Relaxed structures from a DFT study of As on Si's site at the Si core of the Lomer edge dislocation in SiC (F-43m)

They can include metastable forms and reference structures, such as a clean host or a free molecule. Learned potentials proposed many of the starting structures, and made any amorphous part.

The defect in the dipole's cell (AsC280Si279, charge +1), relaxed in r2SCAN:
560
Lattice="15.3561 -15.482 -1.5404 15.3562 15.482 1.5401 0 0 12.3218" pbc="T T T"
Si 15.313 -13.82 0
C 13.916 -12.652 0
C 16.968 -12.724 0
Si 15.749 -9.397 0
Si 18.828 -9.441 0
Si 12.74 -9.323 0
Si 9.73 -9.213 0.001
C 20.432 -8.353 0
C 14.276 -8.265 0
C 17.314 -8.304 0
C 8.187 -8.197 0.001
C 11.27 -8.209 0.001
Si 6.624 -5.187 0.009
Si 9.75 -5.187 0.008
Si 12.742 -5.076 0.001
Si 15.735 -4.99 0
Si 18.822 -4.949 0
Si 21.967 -4.879 0
Si 25.121 -4.879 0
C 8.187 -4.21 0.033
C 5.18 -4.059 0.001
C 11.195 -4.059 0.001
C 14.164 -3.906 0
C 17.215 -3.86 0
C 20.339 -3.791 0
C 26.748 -3.791 0
C 23.544 -3.693 0
Si 7.036 -1.016 0.024
Si 9.339 -1.017 0.024
Si 4.17 -0.674 0.004
Si 12.205 -0.673 0.004
Si 1.121 -0.582 0.001
Si 15.253 -0.582 0.001
Si 18.357 -0.516 0
Si 28.731 -0.516 0
Si 21.551 -0.366 0
Si 25.537 -0.366 0
C 15.066 -14.906 1.54
Si 14.074 -11.565 1.54
Si 17.123 -11.63 1.541
C 18.76 -10.56 1.54
C 15.664 -10.489 1.54
C 12.677 -10.375 1.541
Si 8.187 -7.193 1.543
Si 11.278 -7.194 1.543
Si 14.29 -7.198 1.541
Si 17.327 -7.193 1.54
Si 20.436 -7.203 1.54
Si 23.544 -7.206 1.54
C 6.641 -6.182 1.546
C 9.734 -6.182 1.546
C 12.777 -6.119 1.541
C 15.787 -6.082 1.54
C 18.867 -6.075 1.54
C 21.988 -6.035 1.54
Si 5.245 -3.016 1.545
Si 11.13 -3.016 1.545
Si 14.045 -2.822 1.542
Si 17.099 -2.759 1.541
Si 20.257 -2.667 1.54
Si 26.83 -2.667 1.54
Si 23.544 -2.538 1.54
C 6.77 -2.048 1.541
C 9.605 -2.049 1.541
C 3.929 -1.758 1.541
C 12.446 -1.758 1.54
C 15.465 -1.67 1.54
C 18.559 -1.612 1.54
C 28.528 -1.612 1.54
C 21.772 -1.481 1.54
C 25.316 -1.481 1.54
Si 6.234 1.445 1.544
Si 10.141 1.445 1.544
Si 3.046 1.601 1.542
Si 13.329 1.6 1.541
Si 16.418 1.662 1.541
Si 19.439 1.756 1.54
Si 27.649 1.757 1.54
Si 22.255 2.083 1.54
Si 24.833 2.083 1.54
C 8.187 2.41 1.541
C 4.779 2.658 1.541
C 11.595 2.657 1.541
C 14.763 2.758 1.541
C 17.816 2.83 1.54
C 20.701 3.047 1.54
C 26.386 3.047 1.54
C 23.544 3.321 1.54
Si 6.622 5.948 1.541
Si 9.752 5.948 1.541
Si 12.902 6.041 1.541
Si 15.982 6.084 1.54
Si 18.991 6.159 1.541
Si 22.001 6.269 1.541
C 8.187 7.111 1.54
C 11.299 7.129 1.54
C 14.417 7.178 1.54
C 17.455 7.217 1.541
C 20.461 7.273 1.541
Si 18.989 10.406 1.541
Si 12.909 10.533 1.541
Si 15.996 10.492 1.541
C 14.516 11.622 1.54
C 17.567 11.576 1.541
Si 8.188 -3.165 1.566
Si 15.313 -13.82 3.081
C 13.916 -12.653 3.081
C 16.968 -12.724 3.081
Si 15.749 -9.397 3.081
Si 18.828 -9.441 3.081
Si 12.74 -9.323 3.081
Si 9.73 -9.213 3.081
C 20.432 -8.353 3.081
C 14.276 -8.265 3.081
C 17.314 -8.304 3.081
C 8.187 -8.199 3.082
C 11.271 -8.21 3.082
Si 6.645 -5.165 3.084
Si 9.73 -5.165 3.084
Si 12.738 -5.073 3.082
Si 15.734 -4.989 3.081
Si 18.822 -4.948 3.081
Si 21.967 -4.879 3.081
Si 25.121 -4.879 3.081
C 8.187 -4.182 3.083
C 5.178 -4.059 3.081
C 11.197 -4.059 3.081
C 14.164 -3.906 3.081
C 17.215 -3.86 3.081
C 20.339 -3.791 3.081
C 26.748 -3.791 3.081
C 23.544 -3.693 3.081
Si 7.037 -1.033 3.086
Si 9.338 -1.034 3.086
Si 4.173 -0.675 3.082
Si 12.201 -0.675 3.082
Si 1.122 -0.582 3.081
Si 15.252 -0.582 3.081
Si 18.356 -0.516 3.081
Si 28.731 -0.516 3.081
Si 21.551 -0.366 3.081
Si 25.537 -0.366 3.08
C 5.896 0.379 3.08
C 10.478 0.379 3.08
C 2.798 0.516 3.081
C 13.577 0.516 3.081
C 16.665 0.576 3.081
C 19.761 0.672 3.081
C 27.326 0.672 3.08
C 22.725 1.067 3.08
C 24.362 1.067 3.08
Si 8.187 3.582 3.082
Si 4.907 3.765 3.081
Si 11.468 3.765 3.081
Si 14.608 3.851 3.081
Si 17.657 3.916 3.081
Si 20.608 4.097 3.081
Si 26.479 4.097 3.081
Si 23.544 4.284 3.081
C 6.597 4.784 3.081
C 9.778 4.784 3.081
C 12.971 4.922 3.081
C 16.067 4.993 3.081
C 19.054 5.107 3.081
C 22.013 5.267 3.081
C 25.074 5.267 3.081
Si 11.295 8.279 3.081
Si 14.404 8.289 3.081
Si 17.441 8.284 3.081
Si 20.453 8.288 3.084
C 9.743 9.447 3.081
C 12.864 9.407 3.081
C 15.943 9.4 3.081
C 18.954 9.363 3.081
Si 14.633 12.723 3.081
Si 17.686 12.66 3.082
C 16.266 13.812 3.081
C 15.066 -14.906 4.621
Si 14.074 -11.566 4.621
Si 17.123 -11.63 4.621
C 18.76 -10.56 4.621
C 15.664 -10.489 4.621
C 12.677 -10.376 4.621
Si 8.187 -7.188 4.621
Si 11.275 -7.19 4.621
Si 14.289 -7.197 4.621
Si 17.327 -7.193 4.621
Si 20.436 -7.203 4.621
Si 23.544 -7.206 4.621
C 6.64 -6.179 4.621
C 9.734 -6.179 4.621
C 12.777 -6.119 4.621
C 15.788 -6.082 4.621
C 18.867 -6.075 4.621
C 21.988 -6.035 4.621
Si 8.187 -3.174 4.621
Si 5.247 -3.016 4.621
Si 11.128 -3.016 4.621
Si 14.044 -2.821 4.621
Si 17.098 -2.759 4.621
Si 20.257 -2.667 4.621
Si 26.83 -2.667 4.621
Si 23.544 -2.538 4.621
C 9.604 -2.05 4.621
C 6.771 -2.05 4.621
C 3.929 -1.758 4.621
C 12.445 -1.758 4.621
C 15.465 -1.67 4.621
C 18.559 -1.612 4.621
C 28.528 -1.612 4.621
C 21.772 -1.481 4.621
C 25.316 -1.481 4.621
Si 6.234 1.441 4.621
Si 10.14 1.441 4.621
Si 3.046 1.6 4.621
Si 13.329 1.6 4.621
Si 16.418 1.662 4.621
Si 19.439 1.756 4.621
Si 27.649 1.757 4.621
Si 22.255 2.083 4.621
Si 24.833 2.083 4.621
C 8.187 2.41 4.621
C 4.78 2.657 4.621
C 11.595 2.656 4.621
C 14.763 2.758 4.621
C 17.815 2.829 4.621
C 20.701 3.047 4.621
C 26.386 3.047 4.621
C 23.544 3.32 4.621
Si 6.622 5.948 4.621
Si 9.752 5.948 4.621
Si 12.903 6.041 4.621
Si 15.983 6.085 4.621
Si 18.991 6.159 4.621
Si 22.001 6.269 4.622
C 8.187 7.111 4.621
C 11.299 7.129 4.621
C 14.417 7.178 4.621
C 17.455 7.217 4.621
C 20.46 7.272 4.622
Si 18.993 10.409 4.622
Si 12.909 10.533 4.621
Si 15.997 10.492 4.621
C 14.516 11.622 4.621
C 17.567 11.576 4.621
Si 15.313 -13.82 6.161
C 13.916 -12.652 6.161
C 16.968 -12.724 6.161
Si 15.749 -9.397 6.161
Si 18.828 -9.441 6.161
Si 12.74 -9.323 6.161
Si 9.73 -9.213 6.16
C 20.432 -8.353 6.161
C 14.276 -8.265 6.161
C 17.314 -8.304 6.161
C 8.187 -8.199 6.16
C 11.271 -8.21 6.16
Si 6.645 -5.165 6.157
Si 9.73 -5.165 6.157
Si 12.738 -5.073 6.16
Si 15.734 -4.989 6.161
Si 18.822 -4.948 6.161
Si 21.967 -4.879 6.161
Si 25.121 -4.879 6.161
C 8.187 -4.182 6.159
C 5.178 -4.059 6.161
C 11.197 -4.059 6.161
C 14.164 -3.906 6.161
C 17.215 -3.86 6.161
C 20.34 -3.791 6.161
C 26.748 -3.791 6.161
C 23.544 -3.693 6.161
Si 7.037 -1.033 6.156
Si 9.338 -1.034 6.156
Si 4.173 -0.675 6.16
Si 12.201 -0.675 6.16
Si 1.122 -0.582 6.161
Si 15.252 -0.582 6.161
Si 18.356 -0.516 6.161
Si 28.731 -0.516 6.161
Si 21.551 -0.366 6.161
Si 25.537 -0.366 6.161
C 5.897 0.379 6.161
C 10.478 0.379 6.161
C 2.798 0.516 6.161
C 13.577 0.516 6.161
C 16.665 0.576 6.161
C 19.761 0.672 6.161
C 27.326 0.672 6.161
C 22.725 1.067 6.161
C 24.362 1.067 6.161
Si 8.187 3.582 6.16
Si 4.907 3.765 6.16
Si 11.468 3.765 6.16
Si 14.608 3.851 6.161
Si 17.657 3.916 6.161
Si 20.608 4.096 6.161
Si 26.479 4.096 6.161
Si 23.544 4.283 6.161
C 6.597 4.784 6.161
C 9.778 4.784 6.161
C 12.971 4.922 6.161
C 16.067 4.993 6.161
C 19.054 5.106 6.161
C 22.013 5.266 6.161
C 25.074 5.267 6.161
Si 11.295 8.279 6.161
Si 14.405 8.289 6.161
Si 17.442 8.285 6.161
Si 20.456 8.292 6.161
C 9.743 9.447 6.161
C 12.864 9.407 6.161
C 15.943 9.4 6.161
C 18.954 9.363 6.161
Si 14.633 12.723 6.161
Si 17.687 12.661 6.161
C 16.266 13.812 6.161
C 15.066 -14.905 7.701
Si 14.074 -11.565 7.701
Si 17.123 -11.63 7.701
C 18.76 -10.56 7.701
C 15.664 -10.489 7.701
C 12.677 -10.375 7.701
Si 8.187 -7.193 7.698
Si 11.278 -7.194 7.698
Si 14.29 -7.198 7.701
Si 17.327 -7.193 7.701
Si 20.436 -7.203 7.701
Si 23.544 -7.206 7.701
C 6.641 -6.182 7.696
C 9.734 -6.182 7.696
C 12.777 -6.119 7.701
C 15.787 -6.082 7.701
C 18.867 -6.075 7.701
C 21.988 -6.035 7.701
Si 8.187 -3.165 7.675
Si 5.245 -3.016 7.697
Si 11.13 -3.016 7.697
Si 14.045 -2.822 7.7
Si 17.099 -2.759 7.701
Si 20.257 -2.667 7.701
Si 26.83 -2.667 7.701
Si 23.544 -2.538 7.701
C 6.77 -2.049 7.701
C 9.605 -2.049 7.701
C 3.929 -1.758 7.701
C 12.446 -1.758 7.701
C 15.465 -1.67 7.701
C 18.559 -1.612 7.701
C 28.528 -1.612 7.701
C 21.772 -1.481 7.701
C 25.316 -1.481 7.701
Si 6.234 1.445 7.697
Si 10.141 1.444 7.697
Si 3.046 1.601 7.7
Si 13.329 1.6 7.7
Si 16.418 1.662 7.701
Si 19.439 1.756 7.701
Si 27.649 1.757 7.701
Si 22.255 2.083 7.701
Si 24.833 2.083 7.701
C 8.187 2.41 7.701
C 4.779 2.658 7.701
C 11.595 2.657 7.701
C 14.763 2.758 7.701
C 17.815 2.829 7.701
C 20.701 3.047 7.701
C 26.386 3.047 7.701
C 23.544 3.32 7.701
Si 6.622 5.948 7.701
Si 9.752 5.948 7.701
Si 12.903 6.041 7.701
Si 15.983 6.085 7.701
Si 18.991 6.159 7.701
Si 22.001 6.269 7.7
C 8.187 7.111 7.701
C 11.299 7.129 7.701
C 14.417 7.178 7.701
C 17.455 7.217 7.701
C 20.46 7.272 7.7
Si 18.993 10.409 7.7
Si 12.909 10.533 7.701
Si 15.997 10.492 7.701
C 14.516 11.622 7.701
C 17.567 11.576 7.701
Si 15.313 -13.82 9.241
C 13.916 -12.652 9.242
C 16.968 -12.724 9.241
Si 15.749 -9.397 9.241
Si 18.828 -9.441 9.241
Si 12.74 -9.323 9.241
Si 9.73 -9.213 9.241
C 20.432 -8.353 9.241
C 14.276 -8.265 9.241
C 17.314 -8.304 9.241
C 8.187 -8.197 9.241
C 11.27 -8.209 9.241
Si 6.625 -5.187 9.233
Si 9.75 -5.187 9.233
Si 12.742 -5.076 9.241
Si 15.735 -4.99 9.241
Si 18.822 -4.949 9.241
Si 21.967 -4.879 9.241
Si 25.121 -4.879 9.241
C 8.187 -4.21 9.209
C 5.18 -4.059 9.241
C 11.195 -4.059 9.241
C 14.164 -3.906 9.241
C 17.215 -3.86 9.241
C 20.339 -3.791 9.241
C 26.748 -3.791 9.241
C 23.544 -3.693 9.241
Si 7.036 -1.016 9.218
Si 9.339 -1.017 9.218
Si 4.17 -0.674 9.238
Si 12.205 -0.673 9.238
Si 1.122 -0.582 9.241
Si 15.253 -0.582 9.241
Si 18.357 -0.516 9.241
Si 28.731 -0.516 9.241
Si 21.551 -0.366 9.241
Si 25.537 -0.366 9.241
C 5.894 0.383 9.242
C 10.481 0.383 9.243
C 2.797 0.517 9.242
C 13.578 0.517 9.241
C 16.665 0.577 9.242
C 19.761 0.672 9.242
C 27.326 0.672 9.241
C 22.725 1.067 9.242
C 24.362 1.067 9.242
Si 8.187 3.583 9.241
Si 4.907 3.766 9.241
Si 11.468 3.765 9.241
Si 14.608 3.851 9.241
Si 17.657 3.917 9.241
Si 20.608 4.097 9.241
Si 26.479 4.097 9.241
Si 23.544 4.284 9.241
C 6.597 4.784 9.242
C 9.778 4.784 9.242
C 12.971 4.922 9.241
C 16.067 4.993 9.242
C 19.054 5.107 9.241
C 22.013 5.267 9.241
C 25.074 5.267 9.241
Si 11.295 8.279 9.242
Si 14.404 8.289 9.242
Si 17.441 8.284 9.241
Si 20.453 8.288 9.239
C 9.743 9.447 9.242
C 12.864 9.407 9.242
C 15.943 9.4 9.242
C 18.954 9.363 9.241
Si 14.633 12.723 9.241
Si 17.686 12.66 9.24
C 16.266 13.812 9.241
C 15.066 -14.905 10.782
Si 14.074 -11.565 10.782
Si 17.123 -11.63 10.782
C 18.76 -10.56 10.782
C 15.664 -10.489 10.782
C 12.677 -10.375 10.782
Si 8.187 -7.193 10.782
Si 11.279 -7.195 10.782
Si 14.291 -7.198 10.782
Si 17.327 -7.193 10.782
Si 20.436 -7.203 10.782
Si 23.544 -7.206 10.782
C 6.641 -6.179 10.782
C 9.734 -6.179 10.782
C 12.778 -6.119 10.782
C 15.788 -6.082 10.782
C 18.867 -6.075 10.782
C 21.988 -6.035 10.782
As 8.188 -3.19 10.782
Si 5.225 -3.025 10.782
Si 11.15 -3.026 10.782
Si 14.047 -2.822 10.782
Si 17.099 -2.759 10.782
Si 20.257 -2.667 10.782
Si 26.83 -2.667 10.782
Si 23.544 -2.538 10.782
C 6.75 -2.025 10.782
C 9.625 -2.025 10.782
C 3.931 -1.754 10.782
C 12.444 -1.754 10.782
C 15.464 -1.669 10.782
C 18.559 -1.612 10.782
C 28.528 -1.612 10.782
C 21.771 -1.481 10.782
C 25.316 -1.481 10.782
Si 6.235 1.447 10.782
Si 10.139 1.447 10.782
Si 3.046 1.601 10.782
Si 13.329 1.601 10.782
Si 16.418 1.662 10.782
Si 19.439 1.756 10.782
Si 27.649 1.757 10.782
Si 22.255 2.083 10.782
Si 24.833 2.083 10.782
C 8.187 2.411 10.782
C 4.78 2.658 10.782
C 11.595 2.658 10.782
C 14.763 2.758 10.782
C 17.815 2.83 10.782
C 20.701 3.047 10.782
C 26.386 3.047 10.782
C 23.544 3.321 10.782
Si 6.622 5.948 10.782
Si 9.752 5.948 10.782
Si 12.902 6.041 10.782
Si 15.982 6.084 10.782
Si 18.991 6.159 10.781
Si 22.001 6.269 10.781
C 8.187 7.111 10.782
C 11.299 7.129 10.782
C 14.417 7.178 10.782
C 17.455 7.217 10.782
C 20.461 7.273 10.781
Si 18.989 10.406 10.781
Si 12.909 10.533 10.782
Si 15.996 10.492 10.782
C 14.516 11.622 10.782
C 17.567 11.576 10.782
C 5.894 0.383 12.321
C 10.48 0.383 12.321
C 2.797 0.517 12.322
C 13.578 0.517 12.322
C 16.665 0.577 12.322
C 19.761 0.672 12.322
C 27.326 0.672 12.322
C 22.725 1.067 12.322
C 24.362 1.067 12.322
Si 8.187 3.583 12.323
Si 4.907 3.766 12.322
Si 11.468 3.765 12.322
Si 14.608 3.851 12.322
Si 17.657 3.917 12.322
Si 20.608 4.097 12.322
Si 26.479 4.097 12.322
Si 23.544 4.284 12.322
C 6.597 4.784 12.322
C 9.778 4.784 12.322
C 12.971 4.922 12.322
C 16.067 4.993 12.322
C 19.054 5.107 12.322
C 22.013 5.268 12.322
C 25.074 5.268 12.322
Si 11.295 8.279 12.322
Si 14.404 8.289 12.322
Si 17.441 8.284 12.322
Si 20.452 8.287 12.322
C 9.743 9.447 12.322
C 12.864 9.407 12.322
C 15.943 9.4 12.322
C 18.953 9.363 12.322
Si 14.632 12.723 12.322
Si 17.684 12.66 12.322
C 16.267 13.813 12.322
